Task: estimate the PBEsol, Reuss's bound at 300 K result for InAl3 (Pm-3m).
Answer: bulk modulus in the Reuss approximation at room temperature calculated with the PBEsol functional 58 GPa

Task: estimate the PBEsol, Reuss's bound at 300 K result for ThGe (Fm-3m).
Answer: bulk modulus in the Reuss approximation at room temperature calculated with the PBEsol functional 92 GPa

Task: estimate the PBEsol, Reuss's bound at 300 K result for Heusler AlAu2Sc.
Answer: bulk modulus in the Reuss approximation at room temperature calculated with the PBEsol functional 123 GPa

Task: estimate the PBEsol, Reuss's bound at 300 K result for Heusler AlHfNi2.
Answer: bulk modulus in the Reuss approximation at room temperature calculated with the PBEsol functional 167 GPa

Q: What does PBEsol, Reuss's bound at 300 K give for rock-salt SnAs (Fm-3m)?
A: The bulk modulus in the Reuss approximation at room temperature calculated with the PBEsol functional is 68 GPa.